SrPdH6 (R-3m), on the lattice of SrNiH6 / DSH / energy at which optical absorption first reaches 10 per micrometre 3.558 eV / 589 nm reflectivity 17.44 % / refractive index at 589 nm 2.434 / optical extinction coefficient at a wavelength of 589 nm 0.000 / refractive index at 193 nm 1.738 / optical extinction coefficient at a wavelength of 193 nm 1.280
tetragonal Ti2VPtN (P4/mmm), (110) plane strained biaxially by -0.5% / DFT (PBEsol) / computed bandgap energy 0.00 eV
L12 PtCo3 / DFT (PBEsol) / volume 11.7 A^3/atom
hexagonal NbS2 (P6_3/mmc), input structure in space group P63/mmc / GFN1-xTB (tight binding) (remark: doubtful: it relaxed to a cell whose proportions differ from the given one's by over 8%) / volume 15.4 A^3/atom
orthorhombic LaRuC2 (Amm2) / PET-OMAD-S (machine-learned potential) (remark: without LO-TO splitting) / highest optical phonon frequency at Γ 1209 cm^-1
ZrMn2Pd9 (P4/mmm), +2.4% uniaxial strain along [100] / PBEsol+SOC / density of states N(E) averaged over approximately E_F ± 0.4 eV 0.742 states/eV per atom / largest local spin magnetic moment μ_spin 3.821 μ_B / largest single-atom μ_orb (magnitude) 0.011 μ_B
cubic Mn2CoPb (F-43m), lattice fixed to that of Mn2CoGe / rev-vdW-DF2+SOC (remark: doubtful) / density of states N(E) averaged over approximately E_F ± 0.2 eV 1.199 states/eV per atom / largest local spin magnetic moment μ_spin 2.960 μ_B / largest single-atom μ_orb (magnitude) 0.085 μ_B
TiSn2PtS8 (Cm), at 4 GPa / r²SCAN+rVV10 / a-axis lattice constant 22.05 Å / b-axis lattice constant 3.542 Å / c 6.183 Å / density 5.275 g cm⁻³ / average nearest-neighbor distance ⟨d_NN⟩ 2.430 Å / minimum distance from Pt to its nearest neighbors 2.381 Å
TaMo2Se4Te2 (P3m1) / HSE06+D3(BJ) / density of states N(E) averaged over approximately E_F ± 0.2 eV 0.379 states/eV per atom
trigonal Co2Ga2Se5 (P-3m1), P = 1.5 GPa / v2-sregTM / magnetic moment 0.22 μB/atom
cubic As4GeS8 (F-43m), P = 4.5 GPa / r2SCAN meta-GGA / a-axis lattice constant 10.27 Å / density 3.858 g cm⁻³ / average nearest-neighbor distance ⟨d_NN⟩ 2.328 Å
tetragonal Cu2PdAuSn2 (P4/nmm) / DFT-LDA / computed bandgap energy 0.00 eV
monoclinic Sc2GeO5 (C2/c), +2% uniaxial deformation along [010], cell otherwise fixed / r2SCAN meta-GGA / average nearest-neighbor distance ⟨d_NN⟩ 1.875 Å / minimum distance from Sc to its nearest neighbors 2.053 Å / d_max from Sc to its first coordination shell 2.204 Å
orthorhombic Ta3Pd (Cmmm), P = 8 GPa / DFT (PBEsol) / speed of sound (shear waves, polycrystal) 2.119 km s⁻¹ / θ_D from the mean sound velocity 280.9 K
tetragonal Rb2TeO4 (I4/mmm) / LMBJ / computed bandgap energy 2.70 eV
Ga4BP5 (R3m), at 6 GPa / HSE06 hybrid DFT / computed bandgap energy 1.53 eV